When the gas-phase dissociation AlMe2(OSiH3)⁺ → AlMe(OSiH3) + CH3⁺ is calculated with ωB97M-V//ωB97X-D3(BJ) (remark: not checked against measurements), the ΔE_diss(0 K) is 4.17 eV.

When bond cleavage in gaseous HfFCl2⁻ yielding HfCl2⁻ and a neutral F atom is calculated with ωB97M-V//ωB97X-D3(BJ) (remark: not checked against measurements), the ΔE_diss(0 K) is 6.73 eV.

We ran ωB97M-V//ωB97X-D3(BJ) on the gas-phase dissociation SiCl2(py)⁺ → SiCl2 + pyridine⁺ (py: pyridine) (remark: not checked against measurements) and found that its ΔE_diss(0 K) is 2.86 eV.

We ran ωB97M-V//ωB97X-D3(BJ) on the gas-phase dissociation Co(OAc)⁻ (rearranged) → Co⁻ + OAc (remark: not checked against measurements) and found that its ΔE_diss(0 K) is 4.19 eV.

We ran ωB97M-V//ωB97X-D3(BJ) on the gas-phase dissociation HfMe(OMe)⁺ → Hf(OMe)⁺ + CH3 (remark: not checked against measurements) and found that its ΔE_diss(0 K) is 2.77 eV.

When gas-phase Cr–H bond cleavage in CrH⁻ yielding Cr⁻ + H is calculated with ωB97M-V//ωB97X-D3(BJ) (remark: not checked against measurements; a ground state's spin is unsure; spin-contaminated), the ΔE_diss(0 K) is 2.15 eV.

When the gas-phase dissociation InMe(AsH3)⁻ → InMe⁻ + AsH3 is calculated with ωB97M-V//ωB97X-D3(BJ) (remark: not checked against measurements; more diffuse functions might bind the anion more), the ΔE_diss(0 K) is 0.08 eV.

We ran ωB97M-V//ωB97X-D3(BJ) on the gas-phase dissociation IrCp(C4H6)⁺ → IrCp + 1,3-C4H6⁺ (ligand: butadiene) (remark: not checked against measurements) and found that its ΔE_diss(0 K) is 6.58 eV.

We ran ωB97M-V//ωB97X-D3(BJ) on the gas-phase dissociation BMe2(NHMe)⁺ → BMe(NHMe) + CH3⁺ (remark: not checked against measurements) and found that its ΔE_diss(0 K) is 5.23 eV.

We ran ωB97M-V//ωB97X-D3(BJ) on gas-phase bond cleavage in SiFClBr2⁻ yielding SiFBr2 + Cl⁻ (remark: not checked against measurements) and found that its ΔE_diss(0 K) is 2.14 eV.

When the gas-phase dissociation RuH3⁻ → RuH2 + H⁻ is calculated with ωB97M-V//ωB97X-D3(BJ) (remark: not checked against measurements; a ground state's spin is unsure), the ΔE_diss(0 K) is 2.78 eV.

When the gas-phase dissociation Ta(NtBu)F3⁻ → Ta(NtBu)F2⁻ + F is calculated with ωB97M-V//ωB97X-D3(BJ) (remark: not checked against measurements), the ΔE_diss(0 K) is 5.71 eV.

We ran ωB97M-V//ωB97X-D3(BJ) on removal of one neutral NH2 fragment from the free ZnH(NH2)⁻ ion to leave ZnH⁻ (remark: not checked against measurements; more diffuse functions might bind the anion more; the ion is at best metastable) and found that its ΔE_diss(0 K) is 2.38 eV.

When bond cleavage in gaseous TaBr2⁻ yielding TaBr⁻ and a neutral Br atom is calculated with ωB97M-V//ωB97X-D3(BJ) (remark: not checked against measurements; includes a large, rough spin-orbit shift; a ground state's spin is unsure), the ΔE_diss(0 K) is 4.80 eV.

When Cl loss from Sn(SiCl3)Cl3⁺ to give Sn(SiCl3)Cl2⁺ in the gas phase is calculated with ωB97M-V//ωB97X-D3(BJ) (remark: not checked against measurements), the ΔE_diss(0 K) is 1.51 eV.

We ran ωB97M-V//ωB97X-D3(BJ) on gas-phase bond cleavage in Si2H3⁻ yielding SiH2Si + H⁻ (parent molecule: disilenyl radical) (remark: not checked against measurements) and found that its ΔE_diss(0 K) is 4.09 eV.

When the gas-phase dissociation Bi(vinyl)⁻ → Bi⁻ + C2H3 is calculated with ωB97M-V//ωB97X-D3(BJ) (remark: not checked against measurements), the ΔE_diss(0 K) is 2.23 eV.

When bond cleavage in gaseous SeO2F2⁻ yielding SeOF2⁻ and a neutral O atom is calculated with ωB97M-V//ωB97X-D3(BJ) (remark: not checked against measurements; unsure, as CCSD(T) disagrees), the ΔE_diss(0 K) is 2.94 eV.

When bond cleavage in gaseous AlF(NH2)2⁻ yielding Al(NH2)2⁻ and a neutral F atom is calculated with ωB97M-V//ωB97X-D3(BJ) (remark: not checked against measurements; the ion is at best metastable), the ΔE_diss(0 K) is 5.55 eV.

We ran ωB97M-V//ωB97X-D3(BJ) on the gas-phase dissociation c-C5F10⁻ → C5F9 (SMILES F[C]1C(F)(F)C(F)(F)C(F)(F)C1(F)F) + F⁻ (parent molecule: decafluorocyclopentane) (remark: not checked against measurements) and found that its ΔE_diss(0 K) is 2.15 eV.

When cleavage of free SeH(NH2)⁺ into SeH and NH2 with the charge remaining on SeH is calculated with ωB97M-V//ωB97X-D3(BJ) (remark: not checked against measurements), the ΔE_diss(0 K) is 3.72 eV.

When the gas-phase dissociation TaF2(NH2)⁻ → TaF2⁻ + NH2 is calculated with ωB97M-V//ωB97X-D3(BJ) (remark: not checked against measurements; a ground state's spin is unsure), the ΔE_diss(0 K) is 3.64 eV.

When the gas-phase dissociation MoOCl(OMe)⁻ → MoOCl⁻ + OCH3 is calculated with ωB97M-V//ωB97X-D3(BJ) (remark: not checked against measurements; a ground state's spin is unsure), the ΔE_diss(0 K) is 4.12 eV.

We ran ωB97M-V//ωB97X-D3(BJ) on the gas-phase dissociation SiMe3I⁻ (in loosely held pieces) → SiMe2I + CH3⁻ (remark: not checked against measurements; the ion is at best metastable; a dipole-bound anion wouldn't show in this basis) and found that its ΔE_diss(0 K) is 3.67 eV.